Simulation summary

HISS predicts that In on Si's site near the interface of pseudomorphic Si0.75Ge0.25 on Si(001) (3.4 Å into the Si from interface 1) (remark: one site in one model; one charge is only metastable; the same calculation in HSE06 missed its lab check) has a transition level above valence band of Si0.75Ge0.25 (0/-1) of -0.08 eV.